Simulation summary

Compound, System, Functional, Number of broken back bonds in the cell
AlN(10-10) slab with 3.2 HCl per nm² adsorbed on its originally bare surface, 0.93 nm² surface cell, r2SCAN+rVV10, 0.0